DFT results

When the reaction MoCp2H2 → MoH(C5H5)2* + H* (MoCp2H2 = bis(cyclopentadienyl)dihydridomolybdenum) at a full inhibitor layer of (dimethylamino)trimethylsilane (bound by SiMe3(NMe2) → SiC5H14N* + ½ H2; 2.0 per nm²) on clean Mo(110) (A = 1.54 nm², P = 10 Pa) is calculated with transition-state theory on optB88-vdW//r2SCAN+rVV10 (remark: not checked against measurements; from a constrained structure, not a true saddle; the inhibitors move aside, over an unknown barrier; the top may be a constrained point on the way into the layer; with estimated vibrations), the log10 of the rate constant from the adsorbed state in s⁻¹ at 250 °C is 2.1.

We ran transition-state theory on HSE06-D3(BJ)//r2SCAN+rVV10 on the reaction Mo(CO)6 → Mo(CO)5* + CO at a full inhibitor layer of butyltrihydroxysilane (bound by Si(nBu)(OH)3 + NH2* → SiC4H11O3* + NH3; 3.4 per nm²), less one molecule per cell, on amorphous Si3N4 with 4.3×10¹⁴ cm⁻² NH2 and 4.3×10¹⁴ cm⁻² NH (A = 1.16 nm², P = 10 Pa) (remark: not checked against measurements; from a constrained structure, not a true saddle; its edge-sharing tetrahedra may be unusually reactive; one patch of a glass that a learned potential made; the reference layer relaxed to a lower form; the slab has a lower form; with estimated vibrations) and found that its log10 of the rate constant from the adsorbed state in s⁻¹ at 250 °C is -3.8.

We ran transition-state theory on rev-vdW-DF2//r2SCAN+rVV10 on the reaction [C2H3O2]* + Mo(NMe2)4 → NMe2* + [C2H3O2]Mo(NMe2)3 (Mo(NMe2)4 = tetrakis(dimethylamido)molybdenum) at a full inhibitor layer of acetic acid (bound by AcOH + OH* → C2H3O2* + H2O; 3.4 per nm²), less one molecule per cell, on amorphous SiO2 with 4.1 OH per nm² (1.45 nm² cell, gas at 10 Pa) (remark: not checked against measurements; from a constrained structure, not a true saddle; one patch of a glass that a learned potential made; the slab has a lower form; with estimated vibrations) and found that its log10 of the rate constant from the adsorbed state in s⁻¹ at 250 °C is 5.0.

When the reaction Ge2H6 → GeH3* + GeH3* on H-passivated Ge(100)-2×1 with each dimer atom bonded to one H (A = 1.28 nm², P = 10 Pa) is calculated with transition-state theory on HSE06-D3(BJ)//r2SCAN+rVV10 (remark: r2SCAN+rVV10 missed its lab check on sticking probabilities; with estimated vibrations), the log10 of the rate constant from the adsorbed state in s⁻¹ at 250 °C is -12.8.

We ran transition-state theory on optB88-vdW//r2SCAN+rVV10 on the reaction O-H* + MoO2Br2 → O-MoO2Br* + HBr at a full inhibitor layer of aniline (bound by aniline + OH* → C6H6N* + H2O; 4.5 per nm²) on amorphous Al2O3 with 7.2 OH per nm² (1.11 nm² cell, gas at 10 Pa) (remark: not checked against measurements; from a constrained structure, not a true saddle; one patch of a glass that a learned potential made; the slab has a lower form; the top may be a constrained point on the way into the layer; with estimated vibrations) and found that its log10 of the rate constant from the adsorbed state in s⁻¹ at 400 °C is -0.8.

We ran transition-state theory on optB88-vdW//r2SCAN+rVV10 on the reaction O-H* + HfCpCl3 → O-HfCl3* + CpH (HfCpCl3 = trichloro(cyclopentadienyl)hafnium) at a full inhibitor layer of (dimethylamino)trimethylsilane (bound by SiMe3(NMe2) + H* → SiC3H9* + C2H7N; 2.5 per nm²) on a-HfO2 with a surface OH coverage of 6.7 per nm² (A = 1.19 nm², P = 10 Pa) (remark: not checked against measurements; one patch of a glass that a learned potential made; with estimated vibrations) and found that its log10 of the rate constant from the adsorbed state in s⁻¹ at 250 °C is -3.4.

We ran transition-state theory on optB88-vdW//r2SCAN+rVV10 on the reaction O-H* + Ru(tmm)(CO)3 → O-Ru(CO)3(tmm·H)* (Ru(tmm)(CO)3 = tricarbonyl(trimethylenemethane)ruthenium) at a full inhibitor layer of (dimethylamino)trimethylsilane (bound by SiMe3(NMe2) + H* → SiC3H9* + C2H7N; 2.5 per nm²) on disordered RuO2/Ru(0001) with 3.8 OH nm⁻², a stand-in for ruthenium's native oxide (A = 1.57 nm², P = 10 Pa) (remark: not checked against measurements; a surface atom is drawn up, over an unknown barrier; from a constrained structure, not a true saddle; its electronic state is in doubt; one patch of a glass that a learned potential made; the true top may be higher; with estimated vibrations) and found that its log10 of the rate constant from the adsorbed state in s⁻¹ at 250 °C is -8.5.

We ran transition-state theory on optB88-vdW//r2SCAN+rVV10 on the reaction MoO2Cl2 → MoO2Cl2* (between the inhibitors) at a full inhibitor layer of butylamine (bound by BuNH2 → C4H10N* + ½ H2; 5.6 per nm²) on clean TiN(100) (A = 1.78 nm², P = 10 Pa) (remark: not checked against measurements; from a constrained structure, not a true saddle; the top may be a constrained point on the way into the layer; with estimated vibrations) and found that its log10 of the rate constant from the adsorbed state in s⁻¹ at 400 °C is 7.5.

We ran transition-state theory on HSE06-D3(BJ)//r2SCAN+rVV10 on the reaction HfCp2Me2 → Hf(C5H5)2Me* + Me* (HfCp2Me2 = bis(cyclopentadienyl)dimethylhafnium) on amorphous TiO2 with 4.1 OH per nm² (1.46 nm² cell, gas at 10 Pa) (remark: r2SCAN+rVV10 missed its lab check on sticking probabilities; a lower path may exist; one patch of a glass that a learned potential made; with estimated vibrations) and found that its log10 of the rate constant from the adsorbed state in s⁻¹ at 250 °C is 4.1.

We ran transition-state theory on ωB97M-V//r2SCAN+rVV10 on the reaction O-H* + Ru(tmm)(CO)3 → O-Ru(CO)3(tmm·H)* (Ru(tmm)(CO)3 = tricarbonyl(trimethylenemethane)ruthenium) at a full inhibitor layer of (dimethylamino)trimethylsilane (bound by SiMe3(NMe2) + H* → SiC3H9* + C2H7N; 3.9 per nm²), less one molecule per cell, on a-Ta2O5 with a surface OH coverage of 4.7 per nm² (A = 1.27 nm², P = 10 Pa) (remark: not checked against measurements; one patch of a glass that a learned potential made; the slab has a lower form; with estimated vibrations) and found that its log10 of the rate constant from the adsorbed state in s⁻¹ at 250 °C is -3.0.

When the reaction SiH2(NEt2)2 → C8H21N2Si* + H* (by C-H scission; SiH2(NEt2)2 = bis(diethylamino)silane) on clean Cu(111) (A = 1.48 nm², P = 10 Pa) is calculated with transition-state theory on optB88-vdW//r2SCAN+rVV10 (remark: r2SCAN+rVV10 missed its lab check on sticking probabilities; with estimated vibrations), the log10 of the rate constant from the adsorbed state in s⁻¹ at 250 °C is 4.8.

When the reaction Mo(C6H6)2 → Mo(C6H6)* + C6H6* on clean W(110) (A = 1.13 nm², P = 10 Pa) is calculated with transition-state theory on rev-vdW-DF2//r2SCAN+rVV10 (remark: this method missed its lab check on sticking probabilities; a higher saddle may lie on the way; crowded by its periodic images; the adsorbed molecule has a nearly broken bond; with estimated vibrations), the log10 of the rate constant from the adsorbed state in s⁻¹ at 250 °C is 0.1.

We ran transition-state theory on optB88-vdW//r2SCAN+rVV10 on the reaction [C5H7O2]* + Ru(C6H6)(chd) → [C5H7O2]Ru(C6H6)* + chd (Ru(C6H6)(chd) = (benzene)(1,3-cyclohexadiene)ruthenium) at a full inhibitor layer of acetylacetone (enol) (bound by Hacac → C5H7O2* + ½ H2; 2.5 per nm²) on clean Ru(0001) (A = 1.57 nm², P = 10 Pa) (remark: not checked against measurements; from a constrained structure, not a true saddle; with estimated vibrations) and found that its log10 of the rate constant from the adsorbed state in s⁻¹ at 250 °C is -13.4.

When the reaction O-[C3H9Si]* + MoO2Cl2 → O-MoO2Cl* + [C3H9Si]Cl at a full inhibitor layer of (dimethylamino)trimethylsilane (bound by SiMe3(NMe2) + H* → SiC3H9* + C2H7N; 3.0 per nm²), less one molecule per cell, on hydroxylated monoclinic ZrO2(-111), with 4.5 bridging OH per nm² (1.33 nm² cell, gas at 10 Pa) is calculated with transition-state theory on optB88-vdW//r2SCAN+rVV10 (remark: not checked against measurements; with estimated vibrations), the log10 of the rate constant from the adsorbed state in s⁻¹ at 400 °C is 1.9.

We ran transition-state theory on optB88-vdW//r2SCAN+rVV10 on the reaction BuSH → SBu* + H* (by S-H scission, opening one of the surface's Si-Si bonds; BuSH = butanethiol) on Cl-passivated Si(100)-2×1 with each dimer atom bonded to one Cl (A = 1.18 nm², P = 10 Pa) (remark: r2SCAN+rVV10 missed its lab check on sticking probabilities; with estimated vibrations) and found that its log10 of the rate constant from the adsorbed state in s⁻¹ at 250 °C is -3.1.

When the reaction [C4H9S]* + Ru(EtCp)2 → EtCp* + [C4H9S]Ru(EtCp) (Ru(EtCp)2 = bis(ethylcyclopentadienyl)ruthenium) at a full inhibitor layer of butanethiol (bound by BuSH + OH* → C4H9S* + H2O; 5.7 per nm²) on wz-CoO(0001) with 5.7 bridging OH nm⁻², as a model of the native oxide on cobalt (A = 1.40 nm², P = 10 Pa) is calculated with transition-state theory on HSE06-D3(BJ)//r2SCAN+rVV10 (remark: not checked against measurements; a structure isn't fully relaxed; from a constrained structure, not a true saddle; with estimated vibrations), the log10 of the rate constant from the adsorbed state in s⁻¹ at 250 °C is -82.8.